| Crystal | Symmetry | Method | Remark | ΔE_mix vs. R3m Sn4Ge3Si3 and R3m Sn4Ge3Pb3 [meV per atom] |
|---|---|---|---|---|
| Ge3Pb2SiSn4 | R3m | rev-vdW-DF2 | doubtful: the cell and its end members may not have kept one structure | 52.61 |